Calculated properties

gaseous Co(CO)(NO), name: carbonyl(nitrosyl)cobalt / binary-encounter-Bethe (BEB) theory on G0W0 levels//ωB97X-D3(BJ) (remark: not checked against measurements; spin-contaminated) / maximum total EI cross section 10.6 Å² / electron energy at which the ionization cross section peaks 101 eV
SiO2(101) (α-cristobalite, 4.9 single silanols/nm²), band of the O-H stretch of weakly hydrogen-bonded OH bonded to Hf and Si (one mode per cell) at the reacting site after the step O-Hf(OMe)3* + H2S → O-Hf(OMe)2(SH)* + MeOH (earlier: Hf(OMe)4 monomer binds at O-H and loses OMe as MeOH), lateral cell size 1.6 nm² / rev-vdW-DF2 (remark: not checked against measurements; the product may have lower forms) / absolute IR intensity A per cell (E-field perpendicular to the surface) 15 km/mol
zinc-blende GaAs (space group F-43m), nickel in an interstitial position (Ni_{i}), energetically preferred configuration in each charge state / DD-r2SCAN / Ω_rel at q = 0 7.0 Å^3 / slope of the defect formation energy versus biaxial strain in the (001) plane (tensile positive) for charge state 0 -38 meV/% / dE_f/dε for uniaxial stress ∥ [110] (ε > 0 in tension, q = 0, min. over orientations) -28 meV/% / maximum ∂E_form/∂ε over orientations, uniaxial tension along [110] with lateral relaxation, charge state 0 -9 meV/%
rutile SnO2, pair made of substitutional antimony on the tin site and substitutional zinc on the tin site (SbSn–ZnSn), charge +1, spin 1, about C1 symmetry, nucleus: Sn with 6 O at 2.03 to 2.08 Å, 4.68 Å from the atom with the most spin / DD-PBE0 on HSE06 geometries / net unpaired spin inside the atomic Voronoi polyhedron -0.001 electrons
Si3H8* dissociation to SiH3SiH2SiH2* + H* on the (112) face of Si-terminated tetragonal MoSi2 carrying 2.4 (CH3)3CN per nm², simulation cell of 1.65 nm² in the surface plane / rev-vdW-DF2 (remark: not checked against measurements) / reaction energy with each species adsorbed separately -0.80 eV
diamond cubic Si, pair made of a substitutional gold impurity and chromium in an interstitial position (Au_{Si}–Cr_{i}), charge 0, spin 3/2, about C3v symmetry, nucleus: Cr with 9 Si at 2.51 to 2.75 Å and 1 Au at 2.61 Å, part of the defect and with the most spin / HSE06 hybrid DFT (remark: transition-metal guests' couplings missed their lab check; may be spin-contaminated; sensitive to the k-mesh; the orbital term is left out, and may be large) / ⁵³Cr hyperfine tensor eigenvalue with the smallest absolute value 14.8 MHz / second-strongest principal component of the chromium-53 hyperfine interaction 14.8 MHz / largest-magnitude principal value of the ⁵³Cr hyperfine tensor 16.2 MHz / core contribution to the hyperfine constant A_iso(⁵³Cr) 66.8 MHz
SiHCl3* → SiHCl2* + Cl* on Si-terminated C54-TiSi2(111) with preadsorbed CH3CH(CH3)O at 4.4 nm⁻², simulation cell of 1.36 nm² in the surface plane / harmonic transition-state theory on optB88-vdW//rev-vdW-DF2 (remark: the same calculation in rev-vdW-DF2 missed its lab check on clean surfaces' barriers; the surface itself rearranges; the layer rearranges into a lower form than its reference; the layer has a lower arrangement that the search missed; counts from the reactant's rearranged layer; the search may have missed a lower arrangement of the layer; the barrier may be too low, as DFT didn't follow the whole path; a lower path may have been missed) / log10 of the rate constant of the forward reaction in s⁻¹ at 200 °C -4.1 / log10 of the rate constant of the forward reaction in s⁻¹ at 300 °C -1.1 / log10 of the rate constant of the forward reaction in s⁻¹ at 400 °C 1.0
MgO(100) with each replaced O exchanged for 2 F, 0.7 per nm², starting from the bare surface, recoil ejection of MgF2 from the surface, single trajectory, E_recoil = 11.7 eV, MgF2 with its bridging ligands kicked collectively along the outward normal, 4 Mg–O + 5 F–Mg bonds to the surface, Mg depth 1.41 Å below the top atom, cell area 1.41 nm², 0 K / r2SCAN molecular dynamics / spin magnetic moment within the atom-centered spheres of the MgF2 at 110.67 fs into the trajectory 0.00 μB